V(110)/SrHfO3(001) (orthorhombic perovskite type) stack by r2SCAN+rVV10 (remark: this method failed a lab check: a work of adhesion's change between two substrates) => W_sep 2.46 J m⁻², W_adh (upper limit 2 × metal surface energy) 2.46 J m⁻², contact angle θ 99.2 deg
fcc Al(111) deposited on rhombohedral Al2O3(0001) by r2SCAN+rVV10 => smallest cross-interface atomic separation 2.01 Å, dipole potential step across the interface 0.561 eV
In0.5Al0.375Ga0.125As/In0.125Ga0.875As0.125Sb0.875 interface, pseudomorphic on InP(001) by HSE06 + spin-orbit coupling => barrier height for electrons going from In0.5Al0.375Ga0.125As to In0.125Ga0.875As0.125Sb0.875 0.336 eV, barrier height for holes going from In0.5Al0.375Ga0.125As to In0.125Ga0.875As0.125Sb0.875 -1.01 eV, calculated band gap E_g of In0.5Al0.375Ga0.125As 1.19 eV, calculated band gap E_g of In0.125Ga0.875As0.125Sb0.875 0.517 eV
cubic NaCl(100) deposited on rhombohedral Ba2NF(10-14) by r2SCAN+rVV10 => W_sep 0.544 J m⁻², smallest cross-interface atomic separation 2.79 Å, dipole potential step across the interface 0.625 eV
monoclinic Ta2Se3(10-1) deposited on hexagonal GaN(10-10) by r2SCAN+rVV10 with HSE06 band edges (remark: this method failed a lab check: a barrier's change between two metals on one substrate) => Φ_Bn 1.68 eV, Φ_Bp 1.52 eV
cubic Mo2Ni3P (#212) by DFT (r2SCAN) (remark: the magnetic order is undecided) => net spin moment 0.00 μB per atom
cubic NaCl(100) deposited on tetragonal PdS(001) by r2SCAN+rVV10 => W_sep 0.397 J m⁻², smallest cross-interface atomic separation 2.49 Å, dipole potential step across the interface -1.69 eV
Cmcm CaSO4(001) on P61 In2Se3(10-10), fit 2 by r2SCAN+rVV10 with HSE06 band edges => barrier height for holes going from CaSO4 to In2Se3 -2.74 eV, barrier height for electrons going from In2Se3 to CaSO4 3.61 eV
tetragonal TiAl(101) deposited on oP10-CrB4(001), coincidence cell 3 by r2SCAN+rVV10 => W_sep 5.10 J m⁻², smallest cross-interface atomic separation 2.24 Å, contact potential difference -0.363 eV
monoclinic V2O5(001) on a tetragonal HfO2(101) substrate by r2SCAN+rVV10 with HSE06 band edges => barrier height for holes going from V2O5 to HfO2 -1.48 eV, barrier height for electrons going from HfO2 to V2O5 -4.95 eV
trigonal HfTe2(0001) deposited on rhombohedral Ag3AsSe3(11-20) by r2SCAN+rVV10 => smallest cross-interface atomic separation 2.82 Å, dipole potential step across the interface -0.202 eV
Ca2N/monolayer PdSe2 contact by r2SCAN+rVV10 (remark: the sheet didn't stay whole) => rigid work of separation 2.57 J m⁻², equilibrium interlayer distance d_eq 2.46 Å, WF of the contact 3.59 eV, vacuum level shift on adding the 2D layer 1.26 eV
Pnma CaSnO3(100) on F-43m AlSb(110) by r2SCAN+rVV10 with HSE06 band edges => barrier height for holes going from CaSnO3 to AlSb -3.57 eV, barrier height for electrons going from AlSb to CaSnO3 -0.914 eV
P-3m1 Co2AlSi2(11-20) on P21/m Y2S3(10-1) by r2SCAN+rVV10 with HSE06 band edges (remark: this method failed a lab check: a barrier's change between two metals on one substrate) => Φ_Bn 0.941 eV, Φ_Bp 1.40 eV
cubic KZnF3(100) on a 1:2 ordered perovskite Ba3MgNb2O9(01-11) substrate by r2SCAN+rVV10 with HSE06 band edges => barrier height for holes going from KZnF3 to Ba3MgNb2O9 -1.64 eV, barrier height for electrons going from Ba3MgNb2O9 to KZnF3 0.484 eV
Fm-3m MgO(100) on P63/m Si3N4(10-10) by r2SCAN+rVV10 => W_sep 2.19 J m⁻², smallest cross-interface atomic separation 1.67 Å, dipole potential step across the interface -3.88 eV
R-3c Al2O3(0001) on P63/mmc YSF(0001) by r2SCAN+rVV10 with HSE06 band edges => barrier height for holes going from Al2O3 to YSF -1.43 eV, barrier height for electrons going from YSF to Al2O3 3.23 eV
fcc Al(100) deposited on tetragonal AgLaOS(001), coincidence cell 4 by r2SCAN+rVV10 (remark: this method failed a lab check: work of separation) => W_sep 1.60 J m⁻²
cubic TiC(100) deposited on cubic CaO(100) by r2SCAN+rVV10 => smallest cross-interface atomic separation 2.00 Å, dipole potential step across the interface 1.98 eV
tetragonal Fe5Co4Al (#129) by DFT (r2SCAN) => bulk modulus B_0 195 GPa
F-43m BN(110) on P21/c SrBiO3(10-1) by r2SCAN+rVV10 with HSE06 band edges => barrier height for holes going from BN to SrBiO3 -0.518 eV, barrier height for electrons going from SrBiO3 to BN 4.18 eV
CsCl-type TmTl(100) deposited on rock-salt LiF(100) by r2SCAN+rVV10 with HSE06 band edges (remark: this method failed a lab check: a barrier's change between two metals on one substrate; 4f levels left out) => Φ_Bn 3.41 eV, Φ_Bp 8.44 eV
SiO2 (P61) by DFT (r2SCAN) => bulk modulus B_0 24 GPa [observed: SiO2 (amorphous, vitreous silica): bulk modulus = 37.4 GPa (298 K)]
Si/Si0.0625Ge0.84375Sn0.09375 interface, pseudomorphic on Si0.59Ge0.41(001) by HSE06 + spin-orbit coupling => barrier height for electrons going from Si to Si0.0625Ge0.84375Sn0.09375 0.551 eV, barrier height for holes going from Si to Si0.0625Ge0.84375Sn0.09375 -1.02 eV, calculated band gap E_g of Si 0.854 eV, calculated band gap E_g of Si0.0625Ge0.84375Sn0.09375 0.388 eV
cubic CaS(100) on a tetragonal Ga2AsP(001) [zincblende (100)] substrate by r2SCAN+rVV10 with HSE06 band edges => barrier height for holes going from CaS to Ga2AsP -1.69 eV, barrier height for electrons going from Ga2AsP to CaS -0.0540 eV
P-3m1 PtSe2(0001) on P63mc AlN(0001)B, fit 3 by r2SCAN+rVV10 (remark: this method failed a lab check: work of separation) => W_sep 0.904 J m⁻²
hexagonal Ti(0001) deposited on orthorhombic HfTe5(010) by r2SCAN+rVV10 => W_sep 2.60 J m⁻², smallest cross-interface atomic separation 2.59 Å, contact potential difference 0.0620 eV
rhombohedral BaNiF6(10-10) deposited on sillenite Bi12GeO20(100) by r2SCAN+rVV10 => W_sep 0.524 J m⁻², smallest cross-interface atomic separation 2.40 Å, dipole potential step across the interface 2.74 eV
cubic TiIr3(110) deposited on cubic ZnS(110) by r2SCAN+rVV10 with HSE06 band edges (remark: this method failed a lab check: a barrier's change between two metals on one substrate) => Φ_Bn 1.42 eV, Φ_Bp 1.98 eV
cubic LiBr(100) on a defect chalcopyrite ZnAl2Se4(001) substrate, coincidence cell 2 by r2SCAN+rVV10 with HSE06 band edges => barrier height for holes going from LiBr to ZnAl2Se4 -2.19 eV, barrier height for electrons going from ZnAl2Se4 to LiBr 0.712 eV
cubic ZnS(110) on a perovskite YScO3(100) substrate by r2SCAN+rVV10 with HSE06 band edges => barrier height for holes going from ZnS to YScO3 1.69 eV, barrier height for electrons going from YScO3 to ZnS -1.21 eV
cubic NaCl(100) on a trigonal CaZn2As2(10-11) substrate by r2SCAN+rVV10 with HSE06 band edges => barrier height for holes going from NaCl to CaZn2As2 -4.56 eV, barrier height for electrons going from CaZn2As2 to NaCl 0.911 eV